According to PBE, the Li2CuO2(010) surface (Immm, #71) (thickness t = 3.7 Å) has a surface energy of 0.57 J/m².
According to LDA, the MgCdZn2O4(11-20) surface (P3m1, #156) (thickness t = 4.9 Å) has a surface energy of 1.20 J/m².
According to PBEsol, a (010) slab of iridarsenite (IrAs2) (P21/c, #14) (thickness t = 9.1 Å) has a surface energy of 1.59 J/m².
At the PBEsol level, MnCoNi6 (P4/mmm, #123) shows a density of states within about 0.4 eV of the Fermi level of 1.207 states/eV per atom, a spin polarisation near the Fermi level of -42.63 % and a largest spin moment on one atom of 3.101 μB.
According to PBE, substitutional As on the S site in tetragonal PdS (site fraction 1/16) (remark: doubtful: the moment doesn't fit the electron count, so bands are partly filled on this k-mesh) has a net spin moment of the cell of 0.568 μB and a largest spin moment on one atom of 0.117 μB.
At the PBE level, neutral interstitial H in WVS4 (P-6m2, #187) (24-atom supercell, elemental reference states) (remark: doubtful: it includes the strain energy of another functional's geometry) shows a formation energy of 0.12 eV.
According to MACE-MPA-0 (machine-learned potential), a neutral Li-site vacancy in layered LiTiO2 (28-atom supercell, elemental reference states) has a formation energy of 1.11 eV.
According to r²SCAN, TiMoN2 (P-6m2, #187) has a density of states within about 0.4 eV of the Fermi level of 0.295 states/eV per atom.
According to PBE, a neutral O interstitial in MgCdSn2O6 (R3, #146) (calculated in a cell of 40 atoms) has a largest shift of a host atom of 0.785 Å.
According to PET-OMAD-S (machine-learned potential), the (110) surface of monoclinic Nb6C5 (C2/m) (13.6 Å film) has a surface energy of 2.79 J/m².
At the r²SCAN level, Au (Fm-3m) shows a density of states within about 0.4 eV of the Fermi level of 0.296 states/eV per atom, a shear modulus (Hill average) of 25.15 GPa, a Young's modulus (Hill average) of 71.57 GPa, an elastic constant C11 of 173.8 GPa, an elastic constant C12 of 145.4 GPa and an elastic constant C44 of 36.86 GPa. Experimentally, it has a shear modulus of 28 GPa (hard), a Young's modulus of 78 GPa (293 K), a C11 of 192.3 GPa (fcc, 300 K), a C12 of 158 GPa (fcc, single crystal) and a C44 of 42 GPa (fcc, 298 K).
At the LDA level, neutral antisite Mg on the Zn sublattice (site 1 of 2) in ordered Mg0.25Zn0.75O (Amm2, #38) (32-atom supercell, elemental reference states) (remark: doubtful: it includes the strain energy of another functional's geometry) shows a formation energy of -2.14 eV.
According to PBEsol, the In2AlNP2(11-20) surface (P3m1, #156) (thickness t = 3.8 Å) has an ionization potential of 5.62 eV.
At the PBE level, a (110) film of Na2Te (about 8 Å thick, with Ag for the outermost Na) shows an ionization potential of 5.25 eV.
According to PW91, the Co(001) surface (Fm-3m, #225) (thickness t = 15.6 Å) has a net magnetic moment of 1.67 μB per atom.
According to HSE06@PBE, a neutral Se-site vacancy (site 2 of 5) in W2Mo2S3Se5 (Pm, #6) (calculated in a cell of 24 atoms) has a computed widest gap near the Fermi level of 0.730 eV and a computed gap between filled and empty levels of 0.730 eV.